Computed values

r2SCAN meta-GGA gives a (001)-oriented surface of CuAuSeS3 (space group P21/m, no. 11) (thickness t = 15.3 Å) a surface formation energy of 0.25 J m-2. GGA-PBEsol predicts that a (100)-oriented surface of NbHf3CN2 (space group I4mm, no. 107) (thickness t = 4.5 Å) has a surface formation energy of 1.80 J m-2.